Compound, Symmetry, Functional, Remark, Energy of mixing from ScInGa2N4 and ScInAl2N4 in the Pm structure [meV/atom]
ScInAlGaN4, Pm, r2SCAN, doubtful: it includes the strain energy of another functional's geometry, -1.333